RbMg3ZnPAs2 (space group Pmm2)
functional: LAK
effective mass of electrons: 0.29 m_0

SnHgAg2S4 (space group I-42m)
functional: r2SCAN
effective mass of electrons: 0.07 m_0

ScInO3 (space group R3c)
functional: WC
effective mass of electrons: 0.39 m_0

Cs3FrI4 (space group Cmmm)
functional: r2SCAN
effective mass of electrons: 0.35 m_0

Sr2ScBiO6 (space group R-3)
functional: PBEsol
effective mass of electrons: 0.64 m_0

V2Ag2MgBaO8 (space group P-3)
functional: HSE12s
effective mass of electrons: 0.70 m_0

In3Al2NP4 (space group R3m)
functional: HSE06
effective mass of electrons: 0.11 m_0

BeO2 (space group Pa-3)
functional: TPSS
effective mass of electrons: 1.64 m_0

InBi2AsTa4O16 (space group P1)
functional: WC
remark: doubtful
effective mass of electrons: 2.20 m_0

AlGaCdSeS2Te (space group P1)
functional: PBEsol
effective mass of electrons: 0.19 m_0

CaHAs (space group Pnma)
functional: PBEsol
effective mass of electrons: 0.46 m_0

IrSbTe (space group Pca21)
functional: PBEsol
effective mass of electrons: 0.61 m_0

CuC2NH2I (space group P-1)
functional: rVV10
remark: doubtful
effective mass of electrons: 1.84 m_0

ZrSn3S5Se3 (space group R3m)
functional: r2SCAN
effective mass of electrons: 0.42 m_0

Al3GaBAs5 (space group R3m)
functional: r2SCAN+D3(BJ)-ATM
effective mass of electrons: 0.12 m_0

ZnBeGe2Sb3P (space group P1)
functional: r2SCAN
remark: doubtful
effective mass of electrons: 0.20 m_0